Computed values

phonons alone in PBEsol, with the spins held in order, at 300 K gives Zr3MnFe8 [R3m] an electronic mean free path ℓ (300 K, phonon scattering only) of 5.4 nm and an electron-phonon resistivity ρe-ph at T = 300 K of 29.80 μΩ cm.